| formula | symmetry | case | functional | remark | result | experimental value |
|---|---|---|---|---|---|---|
| unsupported (110) slab of rutile TiO2 (space group P42/mnm) containing 4 cation layers | - | 2×1 cell, with 2 × (O added as a peroxide) on each face per 38 Å² cell | PBEsol on r²SCAN+rVV10 geometries | not checked against measurements | γ_surf (mean of both faces, relative to the crystal and free O2 at 0 K) 1.1 J/m²; adsorption energy per O atom as peroxide, relative to the bare film and O2 (negative if favorable) 0.746 eV; abs(E_vac(top face) − E_vac(bottom face)) 0.00 eV | - |
| Pmn21-HfO2 (polar orthorhombic) as a freestanding (100) slab 12 cation layers thick | - | indexed on a 3.4 × 5.1 × 3.8 Å cell, bare | r²SCAN+rVV10 | not checked against measurements | γ_surf (mean of both faces) 2.2 J/m²; energy with respect to the bulk monoclinic (P21/c) phase 556.3 meV per cation; bulk energy of the parent phase with respect to monoclinic P21/c bulk 109.9 meV per cation; abs(E_vac(top face) − E_vac(bottom face)) 0.01 eV | - |
| a free-standing (-201) film of 8 cation layers cut from θ (C2/m) Al2O3 | - | indexed on a 11.8 × 2.9 × 5.6 Å cell, bare | PBEsol on r²SCAN+rVV10 geometries | not checked against measurements | γ_surf (mean of both faces) 1.3 J/m²; energy relative to the bulk α (corundum, R-3c) phase 302.7 meV per cation; energy of the crystal that it was cut from relative to the bulk α (corundum, R-3c) phase 94.7 meV per cation; abs(E_vac(top face) − E_vac(bottom face)) 0.00 eV | - |
| vacuum-separated ZrO2 (110) slab containing 8 cation planes and constructed from the non-centrosymmetric orthorhombic structure (space group Pca2_1) | - | polar axis c, at +3% biaxial strain, bare | r²SCAN on r²SCAN+rVV10 geometries | not checked against measurements | γ_surf (mean of both faces, relative to the equally strained crystal) 1.5 J/m²; energy with respect to strain-free monoclinic bulk (P21/c) 574.5 meV per cation; E_bulk(parent crystal, same strain) − E_bulk(monoclinic P21/c, unstrained) 109.4 meV per cation; abs(E_vac(top face) − E_vac(bottom face)) 0.00 eV | - |
| vacuum-separated Hf0.5Zr0.5O2 (111) slab containing 5 cation planes and constructed from the non-centrosymmetric orthorhombic structure (space group Pca2_1) | - | polar axis c, Hf and Zr in alternate planes, with 1 × (O replaced by N on the positive face and O replaced by F on the negative face) per 45 Å² cell | one-shot HSE06 on r²SCAN+rVV10 orbitals and geometries | not checked against measurements | γ_surf (mean of both faces, relative to the crystal and free HF and NH3 and H2O at 0 K) 1.3 J/m²; energy relative to the bulk monoclinic (P21/c) phase and free HF and NH3 and H2O at 0 K 434.8 meV per cation; bulk energy of the parent phase with respect to monoclinic P21/c bulk 66.1 meV per cation; energy change from the bare film (per pair of charges put on the faces, taking up HF and NH3 and giving off H2O, negative if favorable) 0.034 eV; ionisation potential shift relative to the clean slab (measured from the bulk valence band maximum, averaged over the two faces) -0.28 eV | - |
| Ta (tantalum) | Im-3m | (750) surface, unreconstructed, vicinal to (110) | RPBE on rescaled PBEsol geometries | not checked against measurements | γ_surf 2.3 J/m² | Ta (bcc, Im-3m): mean surface energy = 2.8 J/m² |
| VSi2 | P6222 | (10-12) surface, outer planes as cut: V/VSi/Si/Si2 at depths of 0.0/0.4/0.8/1.2 Å | RPBE//rev-vdW-DF2 | not checked against measurements | γ_surf (at mid-range chemical potentials) 2.5 J/m² | - |
| Rh (rhodium metal) | Fm-3m | (335) surface, unreconstructed, vicinal to (111) | LDA on rescaled PBEsol geometries | not checked against measurements | γ_surf 3.0 J/m² | - |
| wurtzite ZnO (11-20) slab model (space group P63mc, 10 cation layers, no substrate) | - | with 3 HF taken up on each face per 29 Å² cell | r²SCAN on r²SCAN+rVV10 geometries | not checked against measurements | γ_surf (mean of both faces, relative to the crystal and free HF at 0 K) -1.2 J/m²; formation energy from bulk wurtzite (P63mc) and free HF molecules at 0 K -224.4 meV per cation; reaction energy per HF taken up by the bare film (negative if exothermic) -1.453 eV | - |
| RuAl (ruthenium aluminide) | Pm-3m | (401) surface, unreconstructed, vicinal to Al-ended (100), second lowest-energy edge termination in PBEsol at midway chemical potentials, whose least coordinated atom is Al with 8 neighbours, with 0.5 fewer Al atoms per period than the crystal and its terraces would have | RPBE on rescaled PBEsol geometries | not checked against measurements | γ_surf (chemical potentials midway between the pure elements' limits) 1.5 J/m² | - |
| free-standing (0001) film of 8 cation layers cut from layered hexagonal (P63/mmc) GaN | - | indexed on a 3.3 × 3.3 × 4.7 Å cell, bare | one-shot HSE06 on r²SCAN+rVV10 orbitals and geometries | not checked against measurements | γ_surf (mean of both faces) 0.3 J/m²; excess energy over wurtzite bulk (P63mc) 541.9 meV per cation; energy of the crystal that it was cut from relative to the bulk wurtzite (P63mc) phase 494.8 meV per cation | - |
| wurtzite AlN (11-20) slab model (space group P63mc, 10 cation layers, no substrate) | - | with 1 H2O taken up on each face per 27 Å² cell | r²SCAN on r²SCAN+rVV10 geometries | the same calculation in r2SCAN+rVV10 missed its lab check | γ_surf (mean of both faces, relative to the crystal and free H2O at 0 K) 0.8 J/m²; reaction energy per H2O taken up by the bare film (negative if exothermic) -2.954 eV | - |